Calculated properties

Crystal & Space group & Case & Functional & Remark & Result & expt. \\
\hline
rhombohedral HgCdSTe & R3m & -3.6% biaxial strain in the (10-10) plane & Stillinger-Weber (force field) & - & lowest optical phonon at the zone centre (negative if imaginary) 31.44 cm⁻¹ & - \\
GaAl6P4As3 & R3m & +2% biaxial strain in the (11-20) plane, other dimensions held & r²SCAN & - & lowest optical phonon at the zone centre (negative if imaginary) 47.59 cm⁻¹ & - \\
zinc-blende InP & F$\bar{4}$3m & +2% biaxial strain in the (110) plane & HSE & - & lowest optical phonon at the zone centre (negative if imaginary) 284.6 cm⁻¹ & - \\
tetragonal calcium lead telluride Ca$_4$PbTe$_5$ & I4/mmm & +3.6% shear strain between [100] and [001] & HSE & - & lowest optical phonon at the zone centre (negative if imaginary) 28.69 cm⁻¹ & - \\
Ga2AlAs3 & P31m & - & GGA-PBEsol & - & lowest optical phonon at the zone centre (negative if imaginary) 57.86 cm⁻¹ & - \\
tetragonal intermetallic Ru$_2$Cu$_3$ & I4/mmm & - & HSE & - & lowest optical phonon at the zone centre (negative if imaginary) 80.82 cm⁻¹ & - \\
rhombohedral yttrium indium selenide Y$_2$InSe & R$\bar{3}$m & - & GGA-PBEsol & - & lowest optical phonon at the zone centre (negative if imaginary) 101.7 cm⁻¹ & - \\
trigonal strontium osmium oxide SrOs$_2$O$_6$ & P$\bar{3}$1m & - & GGA-PBEsol & doubtful: differences from other cells or methods may come from unequal k-meshes, smearings or other settings & lowest optical phonon at the zone centre (negative if imaginary) 103.1 cm⁻¹ & - \\
tetragonal intermetallic Ta$_5$Fe & P4/mmm & - & PET-OMat-S (machine-learned potential) & - & lowest optical phonon at the zone centre (negative if imaginary) 56.13 cm⁻¹ & - \\
C11b Cr2Al & I4/mmm & -2% uniaxial strain along [100] & PET-OMat-S (machine-learned potential) & - & lowest optical phonon at the zone centre (negative if imaginary) 219.2 cm⁻¹ & - \\
Ge3C5 & P1 & - & GGA-PBEsol & - & lowest optical phonon at the zone centre (negative if imaginary) 96.55 cm⁻¹ & - \\
orthorhombic calcium magnesium selenide CaMg$_2$Se$_3$ & Immm & - & GGA-PBEsol & - & lowest optical phonon at the zone centre (negative if imaginary) 88.61 cm⁻¹; mean electronic relative permittivity 6.452; mean lattice thermal conductivity at 300 K 4.047 W/(m K); mean lattice thermal conductivity at 300 K with a single isotope of each element 4.116 W/(m K); long-wavelength refractive index (mean over directions) 2.540 & - \\
cubic zinc silicide Zn$_2$Si & Fm$\bar{3}$m & +2% biaxial strain in the (001) plane & HSE & - & lowest optical phonon at the zone centre (negative if imaginary) 127.7 cm⁻¹ & - \\
vacancy-ordered double perovskite SnCs$_2$Cl$_6$ & Fm$\bar{3}$m & - & GGA-PBEsol & - & lowest optical phonon at the zone centre (negative if imaginary) 46.28 cm⁻¹ & - \\
WFe2Ni & P4/mmm & - & PET-OMat-S (machine-learned potential) & - & lowest optical phonon at the zone centre (negative if imaginary) 146.2 cm⁻¹ & - \\
monoclinic In$_2$Na$_2$OSe$_3$ & C2 & on the lattice of Na2Ga2OSe3 & HISS & - & lowest optical phonon at the zone centre (negative if imaginary) 62.18 cm⁻¹ & - \\
hexagonal Gd2O2S & P-3m1 & - & GGA-PBEsol & - & lowest optical phonon at the zone centre (negative if imaginary) 104.4 cm⁻¹ & - \\
KSnFI2 & P21/m & +1.5% biaxial strain in the (001) plane & HSE06+D3(BJ) & - & lowest optical phonon at the zone centre (negative if imaginary) 40.40 cm⁻¹ & - \\
trigonal ordered In$_{0.5}$Ga$_{0.5}$N & P3m1 & -3% uniaxial strain along [0001], other dimensions held & r²SCAN & - & lowest optical phonon at the zone centre (negative if imaginary) 106.7 cm⁻¹ & - \\
trigonal Mg$_2$Cd$_2$SSe$_3$ & P3m1 & - & HSE & - & lowest optical phonon at the zone centre (negative if imaginary) 33.46 cm⁻¹ & - \\
Mn4Pd3Cu & P4/mmm & - & PET-OMat-S (machine-learned potential) & not the ground state & lowest optical phonon at the zone centre (negative if imaginary) 72.90 cm⁻¹ & - \\
B5N4P & Imm2 & - & PET-OMat-S (machine-learned potential) & - & lowest optical phonon at the zone centre (negative if imaginary) 299.1 cm⁻¹ & - \\
CuAu-type In$_{0.5}$Ga$_{0.5}$As & - & - & r²SCAN & - & lowest optical phonon at the zone centre (negative if imaginary) 70.79 cm⁻¹; mean lattice thermal conductivity at 300 K 21.34 W/(m K); lattice thermal conductivity across the c axis at 300 K 22.31 W/(m K); lattice thermal conductivity along the c axis at 300 K 19.39 W/(m K); mean lattice thermal conductivity at 300 K with a single isotope of each element 21.46 W/(m K) & In0.5Ga0.5As (alloy, F-43m): thermal conductivity = 0.05 W/(cm K) (polycrystal, lattice part, minimum of the alloy series) \\
rhombohedral ordered CdS$_{0.2}$Te$_{0.8}$ & R3m & +0.8% uniaxial strain along [1-100] & Stillinger-Weber (force field) & - & lowest optical phonon at the zone centre (negative if imaginary) 31.75 cm⁻¹ & - \\